CsAlTi<sub>2</sub>O<sub>6</sub> in #15 | r2SCAN+rVV10 | net magnetic moment μ: 0.00 Bohr magnetons per atom
TaV<sub>3</sub>P<sub>4</sub> in #164 | r²SCAN | net magnetic moment μ: 0.00 Bohr magnetons per atom
Ni<sub>7</sub>Be<sub>6</sub>P<sub>2</sub> in #166 | r²SCAN | formation enthalpy: -0.38 eV atom⁻¹
CaMnCl4 in Fdd2 | r2SCAN+U | computed minimum direct energy gap: 4.65 eV
KLiMn<sub>2</sub>O<sub>4</sub> in #12 | r2SCAN+U+rVV10 | crystallographic density D<sub>x</sub>: 3.97 g/cm³
Ca<sub>2</sub>Ru(CN)<sub>4</sub> in #2 | r²SCAN (remark: the magnetic order is undecided) | net magnetic moment μ: 0.01 Bohr magnetons per atom
CaFe2O4-type CaCo<sub>2</sub>O<sub>4</sub> | r2SCAN+U | crystallographic density D<sub>x</sub>: 5.64 g/cm³ | energy relative to competing phases: 39 meV per atom
Na<sub>2</sub>FeIO<sub>6</sub> in #14 | HSE06 | max. atomic moment: 4.05 Bohr magnetons | saturation magnetization: 0.00 T | E(lowest non-FM order) − E(FM): -35 meV per magnetic atom
Pt2PbBi in P-6m2 | r²SCAN | formation enthalpy: -0.29 eV atom⁻¹
FeZrI4Br2 in P-1 | the learned potential PET-OMATPES, at its own relaxed structure and not DFT's | V<sub>0</sub> (MLIP-relaxed structure): 43.70 Å3/atom | MLIP formation energy (MLIP-relaxed structures): -0.945 eV atom⁻¹ | energy relative to competing phases from a machine-learning potential at its own optimized geometries: 23 meV per atom
TiTa3N2Cl in P-3m1 | GGA-PBE | crystallographic density D<sub>x</sub>: 10.51 g/cm³ | energy relative to competing phases: 88 meV per atom | cohesive energy per atom: 7.05 eV atom⁻¹ | total DOS at the Fermi energy: 0.34 per eV per atom
Fr2AgBi in Cmcm | r2SCAN+rVV10 | formation enthalpy: -0.38 eV atom⁻¹
K<sub>3</sub>YF<sub>6</sub> (potassium hexafluoroyttrate) in #14 | HSE06 | computed bandgap: 8.73 eV
RbYTeS in #164 | r2SCAN+rVV10 | net magnetic moment μ: 0.00 Bohr magnetons per atom
Cu<sub>3</sub>MnO<sub>5</sub> in #10 | r²SCAN (remark: the magnetic order is undecided) | net magnetic moment μ: 0.00 Bohr magnetons per atom
U3Pd2Ga9 in Immm | r²SCAN | max. atomic moment: 2.67 Bohr magnetons | saturation magnetization: 0.00 T | abs(P(E<sub>F</sub>)): 0.0 % | E(lowest non-FM order) − E(FM): -8 meV per magnetic atom